Computed values

Ca4MgAl10C10 [#164] / AMSET (on r2SCAN's bands) / mobility of electrons in the photodiode: 209.2 cm²/(V s) / mobility of holes in the photodiode: 39.6 cm²/(V s)